Calculated properties

tetragonal Ag₄Co (No. 87) was studied in SevenNet-l3i5 (machine-learned potential) (remark: without LO-TO splitting), where its highest zone-center phonon frequency equals 186 cm-1.
monoclinic Zr₆Al₂GaC₃ (No. 12) (under biaxial strain of -3% in the (001) plane, other dimensions fixed) was studied in r²SCAN (remark: without LO-TO splitting), where its highest zone-center phonon frequency equals 628 cm-1.
dehydroxylated pyrophyllite (Al₂Si₄O₁₁) (No. 2) (uniaxially strained by +0.75% along [010]) was studied in rVV10 (remark: without LO-TO splitting), where its highest zone-center phonon frequency equals 1074 cm-1.
Within LDA, B2 CoGa (biaxially strained by +2% in the (111) plane) (remark: without LO-TO splitting) is found to have a highest zone-center phonon frequency of 264 cm-1.